formula & symmetry & method & result \\
\hline
WRe₂N & P-6m2 & DFT-PBEsol & calculated band gap 0.00 eV \\
Si₂B₆As & Ccce & r2SCAN+rVV10 & volume 11.9 Å³ per atom \\
Mn₃H₂F₈ & C2/m & r2SCAN+U & shear modulus 17 GPa; Young's modulus 46 GPa \\
Au₃Sn & Pm-3m & DFT-r2SCAN & net magnetic moment 0.00 μB per atom \\